Relaxed structures from a DFT study of these cases:
- an As vacancy with added Cl near the interface of Al2O3 on cation-terminated In0.5Ga0.5As(001)
- an As vacancy near the interface of Al2O3 on cation-terminated In0.5Ga0.5As(001)

They can include metastable forms and reference structures, such as a clean host or a free molecule. Learned potentials proposed many of the starting structures, and made any amorphous part.

A periodic cell (Al58As47ClGa28H2In28O98), relaxed in HSE06:
262
Lattice="11.849 0 0 0 11.7451 0 0.4268 0.5867 31.418" pbc="T T T"
In 6.49 5.66 0.023
In 0.482 0.133 0.065
Ga 9.075 3.163 0.083
O 7.856 10.604 0.127
Ga 2.651 3.336 0.239
In 11.419 6.624 0.272
In 6.138 0.076 0.474
Ga 2.907 9.186 0.828
Ga 8.96 9.29 0.839
As 4.392 4.747 1.534
As 7.651 1.832 1.666
As 10.259 4.726 1.661
As 1.683 1.691 1.834
As 1.545 7.491 1.825
As 7.527 7.48 1.755
As 10.553 10.791 1.874
As 4.428 10.633 2.006
In 0.051 3.241 3.132
In 5.939 3.286 3.095
Ga 9.036 0.385 3.225
Ga 3.113 6.106 3.192
Ga 8.894 6.093 3.25
In 6.006 8.98 3.297
In 0.09 9.139 3.317
Ga 3.02 0.361 3.398
As 1.7 4.657 4.641
As 7.648 10.558 4.631
As 4.481 1.811 4.727
As 10.328 1.85 4.726
As 7.535 4.648 4.708
As 4.351 7.604 4.747
As 10.316 7.593 4.681
As 1.693 10.563 4.801
In 6.061 0.265 6.145
In 0.122 6.158 6.125
Ga 8.977 9.095 6.143
In 11.907 0.327 6.181
Ga 3.051 3.229 6.167
Ga 8.939 3.242 6.199
In 5.994 6.152 6.188
Ga 3.04 9.093 6.243
As 1.689 1.764 7.649
As 10.369 4.698 7.612
As 7.604 7.645 7.631
As 4.445 10.573 7.643
As 10.329 10.564 7.633
As 7.606 1.744 7.67
As 4.4 4.685 7.654
As 1.657 7.626 7.679
Ga 3.061 0.281 9.107
Ga 8.99 0.281 9.129
In 5.992 3.217 9.126
In 11.93 3.224 9.122
Ga 3.034 6.138 9.115
Ga 9.016 6.176 9.06
In 6.009 9.099 9.124
In 11.915 9.125 9.139
As 7.67 4.691 10.513
As 10.379 1.731 10.615
As 4.394 1.753 10.602
As 1.669 4.69 10.605
As 4.418 7.588 10.567
As 10.361 7.598 10.593
As 1.663 10.606 10.603
As 7.607 10.566 10.589
Ga 9.006 3.239 12.032
In 6.118 6.166 11.982
Ga 2.995 9.034 11.985
Ga 8.977 9.074 12.018
In 6.046 0.331 12.054
Ga 3.001 3.199 12.078
In 11.94 6.132 12.113
In 0.182 0.391 12.178
As 4.558 4.618 13.388
As 10.396 10.509 13.443
As 4.346 10.55 13.353
As 7.63 1.833 13.525
As 7.621 7.636 13.533
As 10.349 4.659 13.583
As 1.672 7.619 13.596
As 1.626 1.97 13.766
Ga 9.09 0.319 14.82
Ga 3.385 6.232 14.762
In 5.969 9.197 14.842
Ga 2.995 11.942 14.854
Ga 8.983 6.134 15.023
In 5.986 3.224 15.095
In 11.762 8.995 15.086
In 11.811 3.502 15.485
As 7.649 10.65 16.165
As 4.686 1.258 16.321
As 1.593 10.56 16.342
Cl 2.921 4.662 16.447
As 4.569 7.628 16.355
As 10.367 1.556 16.545
As 7.674 4.578 16.556
As 10.368 7.401 16.66
Ga 8.794 9.043 17.532
In 0.575 5.534 17.623
Ga 2.823 8.808 17.555
In 6.406 6.46 17.816
Ga 8.899 2.835 18.031
In 0.378 0.392 18.058
O 1.425 7.592 18.101
In 6.461 11.938 18.096
Ga 3.449 1.917 18.194
O 7.343 8.204 18.43
O 1.63 2.045 18.581
O 7.885 1.509 18.957
H 9.677 3.738 19.03
O 3.288 9.799 18.96
O 4.449 3.205 19.055
O 8.74 10.201 19.102
O 3.49 5.967 19.483
O 4.019 0.779 19.632
O 0.763 4.637 19.624
Al 0.833 8.182 19.624
O 5.902 10.529 19.695
Al 4.648 4.758 19.791
O 6.132 5.779 19.798
O 11.292 9.221 19.797
Al 7.246 9.356 19.791
Al 1.2 2.968 20.033
O 11.663 11.681 19.992
Al 10.159 10.649 20.139
Al 4.083 10.797 20.081
O 11.754 7.015 20.616
Al 4.414 2.236 20.723
Al 8.023 1.464 20.781
O 11.515 2.506 20.782
O 2.187 8.241 20.801
Al 3.144 6.794 20.923
O 6.287 2.15 20.961
O 9.598 0.522 21.111
O 2.619 2.958 21.102
Al 0.477 5.489 21.139
O 7.154 8.247 21.211
Al 6.209 6.702 21.345
O 4.803 4.009 21.428
Al 10.881 8.395 21.436
O 8.578 3.102 21.493
O 9.502 9.623 21.473
Al 11.457 0.845 21.62
O 3.207 10.578 21.722
Al 10.319 3.274 21.9
Al 6.734 3.68 21.934
O 2.13 5.644 21.897
O 4.562 6.949 21.956
O 7.394 11.914 21.966
O 10.968 4.917 22.147
O 4.343 1.107 22.218
Al 2.134 9.223 22.298
O 1.278 0.923 22.378
Al 3.066 4.12 22.437
O 6.955 5.448 22.36
O 9.81 7.414 22.493
Al 8.412 8.596 22.547
O 0.317 9.092 22.493
Al 6.029 1.061 22.656
Al 9.014 11.484 22.816
Al 2.867 12.014 22.845
O 10.885 11.46 23.02
O 11.043 2.339 23.221
O 6.554 2.693 23.382
Al 10.302 6.019 23.43
O 2.841 8.106 23.529
O 1.618 3.774 23.604
O 4.15 4.801 23.688
O 8.543 9.983 23.72
Al 1.084 2.072 23.77
Al 3.804 6.6 23.775
Al 11.851 10.267 23.802
O 7.561 7.713 23.873
O 8.883 1.18 23.953
Al 7.327 5.996 24.031
O 1.842 10.384 23.978
O 8.983 5.193 24.226
O 6.225 0.466 24.414
O 2.814 1.292 24.352
O 11.747 6.374 24.403
Al 7.383 1.782 24.613
Al 1.187 5.135 24.717
O 5.241 6.837 24.751
Al 10.341 1.715 24.893
Al 2.413 8.999 24.996
Al 8.17 8.961 25.137
O 12.114 1.488 25.217
Al 5.045 4.733 25.232
O 6.815 4.829 25.242
O 2.623 5.985 25.231
O 11.048 9.595 25.214
O 6.362 9.577 25.433
O 9.476 7.608 25.56
Al 8.558 4.171 25.714
Al 11.405 7.801 25.671
O 10.261 3.394 25.776
Al 3.709 1.512 25.875
Al 5.397 8.186 25.902
Al 6.103 11.257 25.899
O 4.622 3.091 25.954
O 7.86 2.553 26.064
O 1.26 8.352 26.135
O 3.724 8.815 26.136
O 9.771 0.54 26.287
O 1.041 4.35 26.304
O 4.604 11.875 26.559
O 8.615 9.742 26.706
Al 10.308 10.543 26.685
Al 0.755 1.094 26.828
O 4.532 5.41 26.9
Al 2.624 5.157 27.003
O 11.157 6.616 27.037
O 12.111 11.22 27.044
O 2.408 1.534 27.117
Al 11.432 3.707 27.09
Al 9.392 6.694 27.058
O 6.599 7.504 27.075
O 8.741 5.084 27.25
O 6.971 12.098 27.24
Al 8.486 1.325 27.383
Al 2.608 8.159 27.527
Al 4.853 3.719 27.717
O 11.568 2.111 27.866
O 1.933 6.519 27.952
Al 7.657 8.874 28.041
Al 5.611 6.373 28.109
O 3.103 3.864 28.196
O 10.847 9.493 28.202
O 4.189 7.638 28.324
Al 12.13 6.255 28.432
Al 5.428 12.192 28.368
O 4.915 2.163 28.477
O 8.789 2.72 28.529
O 6.272 4.661 28.451
O 8.882 7.499 28.475
O 6.099 9.736 28.458
O 1.982 9.582 28.64
Al 12.234 10.459 28.596
Al 8.008 4.265 28.715
O 11.767 4.543 28.679
Al 3.084 2.011 28.75
O 9.247 12.111 28.849
O 3.728 11.957 29.145
Al 10.599 1.432 29.232
Al 5.195 8.597 29.404
Al 10.016 8.515 29.454
O 8.473 9.55 29.51
O 6.142 7.127 29.75
O 11.466 7.228 29.674
Al 3.038 10.517 29.733
O 11.782 11.806 29.71
Al 8.069 11.198 29.78
O 6.518 12.08 29.847
O 1.723 2.174 29.914
Al 0.637 3.575 30.016
O 8.3 4.782 30.439
O 10.888 2.718 30.555
O 4.171 9.404 30.554
H 4.125 3.296 30.677
O 1.483 4.679 31.074
O 10.448 8.815 31.186
O 2.147 10.806 31.22
